## monoclinic ZnCr₂O₆ (space group C2/m, No. 12), calculated at 300 K
r²SCAN+U results
lattice contribution to the thermal conductivity: 2.0 W/(m K)
isotope-pure lattice thermal conductivity (LTC): 2.0 W/(m K)
phonon thermal conductivity for a grain size of 100 nm: 1.8 W/(m K)
phonon thermal diffusivity: 0.82 mm²/s
heat capacity at constant volume (C_v): 2.45 MJ/(m³ K)
anharmonic linewidth/frequency (heat-capacity-weighted, %): 7.7

## orthorhombic ordered Hg₀.₇₅Cd₀.₂₅Te (space group Pmn2₁, No. 31), electrons as charge carriers
r²SCAN+SOC results
remark: The undoped crystal's own electrons and holes change the coefficient by 10 μV/K or more up to 10¹⁸ per cm³ at 300 K, up to 10¹⁸ at 600 K and up to 10¹⁹ at 900 K, and the second set's often at heavier doping and lower temperature too. Those values hang on the gap, and on giving electrons and holes the same relaxation time. r2SCAN can close a real gap
Seebeck coefficient α for a doping density of 1e+18/cm³ at 900 K: -74 uV/K
Seebeck coefficient α for a doping density of 1e+19/cm³ at 900 K: -92 uV/K